Calculated properties

film of Pt3Be on amorphous Al2O3
functional: r2SCAN
remark: a learned potential made the glass
work function of the parted electrode: 5.08 eV
unrelaxed work of separation: 1.62 J/m²

film of Pt3Pd on amorphous HfSiO4
functional: r2SCAN
remark: a learned potential made the glass
work function of the parted electrode: 5.08 eV
unrelaxed work of separation: 0.824 J/m²

film of TiZr on amorphous HfO2
functional: r2SCAN
remark: a learned potential made the glass
work function of the parted electrode: 3.51 eV
unrelaxed work of separation: 3.93 J/m²

film of Cu on amorphous HfO2
functional: r2SCAN
remark: a learned potential made the glass
work function of the parted electrode: 4.28 eV
unrelaxed work of separation: 1.30 J/m²